{"compound": "gas-phase electron-impact dissociative ionization e + SeOCl → SeCl⁺ + O + 2e", "method": "ωB97M-V//ωB97X-D3(BJ)", "remark": "not checked against measurements", "thermochemical threshold at 0 K [eV]": 13.17}
{"compound": "TiBr₄(ads) + AlH₂(ads) → AlH₂Br(ads) + TiBr₃(ads) on Al-terminated γ-TiAl(110)", "method": "rev-vdW-DF2", "d(Ti–Br) at the transition state for the bond being cleaved [Å]": 3.37, "d(Br–Al) at the transition state for the incipient bond [Å]": 2.51, "imaginary frequency of the transition state (magnitude, rigid slab) [cm⁻¹]": 55, "q_Bader(ads) at the TS [e]": -2.03, "ZPE correction to the forward barrier [eV]": -0.01}
{"compound": "zincblende boron nitride", "system": "defect pair of substitutional Si on the B site and a missing N atom, charge state -2", "method": "r2SCAN", "remark": "such values missed their lab check, which had only other elements", "ΔE_B(B 1s) relative to the perfect crystal (initial state, mean of 3 atoms 1.9 Å from the defect centre) [eV]": -3.30, "ΔE_B(B 1s) relative to the perfect crystal (initial state, mean of 6 atoms 2.7 Å from the defect centre) [eV]": -1.42}
{"compound": "*Rh(CH₃)(PF₃)₂ + *H → *Rh(PF₃)₂ + *CH₄ on the mixed Al/Rh-terminated RhAl(110) surface", "method": "rev-vdW-DF2", "d(Rh–C) at the transition state for the bond being cleaved [Å]": 2.31, "d(C–H) at the transition state for the incipient bond [Å]": 1.58, "imaginary frequency of the transition state (magnitude, rigid slab) [cm⁻¹]": 818, "q_Bader(ads) at the TS [e]": -0.88, "ZPE correction to the forward barrier [eV]": -0.02}
{"compound": "aluminium nitride", "space_group": "P6₃mc", "system": "B4 phase, fixed isotropic pressure 4 GPa, tensile axis [0001], all other stresses relaxed, hydrostatic state as the reference for stress and strain", "method": "r2SCAN", "enthalpy per atom at 15% tensile strain relative to zero strain [meV per atom]": 245.5, "enthalpy per atom at 17.5% tensile strain relative to zero strain [meV per atom]": 318.7, "enthalpy per atom at 18.8% tensile strain relative to zero strain [meV per atom]": 355.2, "enthalpy per atom at 20% tensile strain relative to zero strain [meV per atom]": 390.4}
{"compound": "β-trisilicon tetranitride", "space_group": "P6₃/m", "system": "defect pair of substitutional P on the Si site and a missing N atom, charge -1, spin 1/2, on the N site with 3 Si at a mean 1.74 Å, about C1 symmetry, nucleus: P with 3 N at 1.74 to 1.78 Å, part of the defect and with the most spin", "method": "HSE06", "remark": "this charge is never the stable one; the isotropic part lacks core polarization", "³¹P Fermi contact hyperfine constant [MHz]": -170, "dipolar ³¹P hyperfine coupling T (A∥ = A_iso + 2T) [MHz]": 50.2}
{"compound": "gaseous IrCp(SMe2)⁻", "system": "doublet, anion of: (cyclopentadienyl)(dimethyl sulfide)iridium", "method": "ωB97X-D3(BJ)", "shortest distance from the central iridium atom to a ligand carbon atom [Å]": 2.244, "longest centre–ligand distance r_max(Ir–C) [Å]": 2.298, "Ir–S distance [Å]": 2.137, "Cnt–Ir–S angle (Cnt = cyclopentadienyl centroid) [deg]": 161}
{"compound": "IrCl₂ on the silicon-terminated IrSi(011) surface, Miller index referred to axes b < a < c", "method": "rev-vdW-DF2", "remark": "this method missed its lab check", "ΔE_f (vs. Ir(s), HCl(g), H₂(g)) [eV]": -1.04}
{"compound": "gaseous RhO3", "system": "name: rhodium trioxide", "method": "CCSD(T)//ωB97X-D3(BJ)", "remark": "not checked against measurements", "vertical ionization potential [eV]": 11.53, "EA (vertical) [eV]": 3.65, "adiabatic electron affinity [eV]": 3.80, "vertical photodetachment energy of the anion [eV]": 3.93}
{"compound": "gaseous Ta(NEtMe)3", "system": "name: tris(ethylmethylamido)tantalum", "method": "ωB97M-V//ωB97X-D3(BJ)", "remark": "not checked against measurements; the ion is at best metastable", "adiabatic electron affinity [eV]": -0.11, "vertical photodetachment energy of the anion [eV]": 0.26}
{"compound": "polar orthorhombic (Pca21) HfO2 with Sr on 3.12% of the cation sites and compensating vacancies on 1.56% of the O sites", "system": "(111) film at 0% biaxial strain, one quasi-random Hf31SrO63 cell, uniform polarization reversal with the polar and spacer layers swapping roles", "method": "HSE06 on r2SCAN+rVV10 geometries", "remark": "another path to the same state is lower", "computed electronic band gap (at the transition state) [eV]": 5.36}
{"compound": "reaction Al(CH3CH(CH2)CH3)3Cl* + ScCp2* → Sc(CH3CH(CH2)CH3)Cp2* + Al(CH3CH(CH2)CH3)2Cl* on Al/Sc-terminated Al3Sc(111)", "method": "rev-vdW-DF2", "d(Al–C) at the transition state for the bond being cleaved [Å]": 2.56, "d(C–Sc) at the transition state for the incipient bond [Å]": 2.55, "imaginary frequency of the transition state (magnitude, rigid slab) [cm⁻¹]": 266, "q_Bader(ads) at the TS [e]": -0.51, "ZPE correction to the forward barrier [eV]": 0.01}